compound; case; theory; remark; result
vacancy-compensated Sr-doped Pca2₁ HfO2, Sr on 6.25% of cation sites and vacancies on 3.12% of O sites; (111) thin film, in-plane biaxial strain 0%, one Hf30Sr2O62 quasirandom supercell, homogeneous ferroelectric switching with the path passing through the tetragonal polymorph; DFT (PBEsol); "not checked against measurements; the tetragonal structure is distorted"; "switching barrier 67.3 meV per formula unit; energy of the reversed state relative to the start, with the dopants left in place 64.3 meV per formula unit; spontaneous polarization (half the charge switched along c) 42.2 μC/cm²"
polar orthorhombic (Pca21) HfO2 with Si on 6.25% of the cation sites and Sn on 6.25% of the cation sites; zero external stress, single Hf28Si2Sn2O64 SQS cell, concerted ferroelectric switching via tetragonal geometry; HSE06 on r²SCAN+rVV10 geometries; "not checked against measurements; the polar phase is strongly distorted; the path passes a structure below both polar states; the tetragonal structure is distorted"; switching barrier 23.2 meV per formula unit
polar orthorhombic (Pca21) ZrO2 with La on 6.25% of the cation sites and Nb on 6.25% of the cation sites; (001) film at 0% biaxial strain, one quasi-random Zr28La2Nb2O64 cell, uniform polarization reversal through the tetragonal structure; DFT (PBEsol); not checked against measurements; "switching barrier 23.5 meV per formula unit; energy of the reversed state relative to the start, with the dopants left in place -5.8 meV per formula unit; spontaneous polarization (half the charge switched along c) 51.4 μC/cm²"
wurtzite AlN with Mg on 16.7% of the cation sites and Zr on 16.7% of the cation sites; (0001) film at +2% biaxial strain, one quasi-random Al32Mg8Zr8N48 cell, uniform polarization reversal through the layered hexagonal structure; DFT (LDA); not checked against measurements; "switching barrier 104.3 meV per formula unit; energy of the reversed state relative to the start, with the dopants left in place -6.7 meV per formula unit; spontaneous polarization (half the charge switched along c) 99.2 μC/cm²"
polar o-Hf0.75Zr0.25O2 with 6.25% of the cations replaced by Si; unstressed, one Hf23Zr7Si2O64 SQS, +P to −P along the lowest unconstrained path located, 32 f.u. switched; DFT (PBEsol); "not checked against measurements; the path passes a structure below both polar states"; switching barrier 9.2 meV per formula unit
Li and Si co-doped wurtzite AlN (4.17% and 8.33% of cation sites, respectively); unstressed, one Al42Si4Li2N48 SQS, +P to −P along the lowest unconstrained path located, 48 f.u. switched; DFT (LDA); not checked against measurements; switching barrier 86.2 meV per formula unit
polar orthorhombic (Pca21) Hf0.5Zr0.5O2 with Y on 6.25% of the cation sites and Ta on 6.25% of the cation sites; (001) film, biaxial strain ε = 0%, one Hf14Zr14Y2Ta2O64 quasirandom cell, lowest-lying unconstrained +P to −P path found, 32 f.u.; HSE06 on r²SCAN+rVV10 geometries; not checked against measurements; switching barrier 39.7 meV per formula unit
polar orthorhombic (Pca21) ZrO2 with La on 6.25% of the cation sites and Ta on 6.25% of the cation sites; (001) film at 0% biaxial strain, one quasi-random Zr28La2Ta2O64 cell, uniform polarization reversal with oxygen crossing the cation planes, through Pbcm; HSE06 on r²SCAN+rVV10 geometries; not checked against measurements; switching barrier 157.4 meV per formula unit
Mg and Si co-doped wurtzite GaN (8.33% and 8.33% of cation sites, respectively); (0001) film, biaxial strain ε = 0%, one Ga40Mg4Si4N48 quasirandom cell, lowest-lying unconstrained +P to −P path found, 48 f.u.; DFT (PBEsol); not checked against measurements; switching barrier 101.1 meV per formula unit
wurtzite ZnO with 8.33% Cd on the cation sublattice; (0001) film, biaxial strain ε = -2%, one Zn44Cd4O48 quasirandom cell, lowest-lying unconstrained +P to −P path found, 48 f.u.; HSE06 on r²SCAN+rVV10 geometries; not checked against measurements; switching barrier 59.3 meV per formula unit
polar orthorhombic (Pca21) ZrO2 with Ge on 3.12% of the cation sites and Ce on 3.12% of the cation sites; stress-free, single Zr30GeCeO64 special quasirandom structure, collective polarization reversal through the Pbcm intermediate with oxygen crossing the cation planes; HSE06 on r²SCAN+rVV10 geometries; not checked against measurements; switching barrier 169.9 meV per formula unit
vacancy-compensated Al-doped Pca2₁ Hf0.5Zr0.5O2, Al on 6.25% of cation sites and vacancies on 1.56% of O sites; (001) film with ε_xx = ε_yy = +1% in the film plane, one Hf15Zr15Al2O63 SQS supercell, homogeneous reversal, former spacer layers carrying the polarization afterwards and former polar layers acting as spacers; DFT (LDA); not checked against measurements; "switching barrier 27.8 meV per formula unit; energy of the reversed state relative to the start, with the dopants left in place 19.9 meV per formula unit; spontaneous polarization (half the charge switched along c) 42.9 μC/cm²"
vacancy-compensated In-doped Pca2₁ ZrO2, In on 6.25% of cation sites and vacancies on 1.56% of O sites; uniform cation-plane-crossing switching path through Pbcm (oxygen crosses), (111) film, ε_biax = 0%, one quasirandom Zr30In2O63 cell; DFT (PBEsol); not checked against measurements; "switching barrier 150.3 meV per formula unit; energy of the reversed state relative to the start, with the dopants left in place 10.9 meV per formula unit; spontaneous polarization (half the charge switched along c) 67.0 μC/cm²"
vacancy-compensated Ba-doped Pca2₁ Hf0.75Zr0.25O2, Ba on 3.12% of cation sites and vacancies on 1.56% of O sites; stress-free, single Hf23Zr8BaO63 special quasirandom structure, collective polarization reversal through the Pbcm intermediate with oxygen crossing the cation planes; r²SCAN+rVV10; not checked against measurements; "switching barrier 148.8 meV per formula unit; energy of the reversed state relative to the start, with the dopants left in place -1.2 meV per formula unit; spontaneous polarization (half the charge switched along c) 64.2 μC/cm²"
wurtzite ZnO with Y on 4.17% of the cation sites and compensating vacancies on 2.08% of the cation sites; stress-free, one quasi-random Zn45Y2O48 cell, lowest unconstrained path found for polarization reversal in 48 formula units; HSE06 on r²SCAN+rVV10 geometries; not checked against measurements; switching barrier 45.0 meV per formula unit
Hf0.5Zr0.5O2 in the polar orthorhombic (Pca2₁) phase with anion-site N (3.12%) and compensating vacancies on 1.56% of the O sites; (111) film, biaxial strain ε = -2%, one Hf16Zr16O61N2 quasirandom cell, lowest-lying unconstrained +P to −P path found, 32 f.u.; DFT (PBEsol); not checked against measurements; switching barrier 32.3 meV per formula unit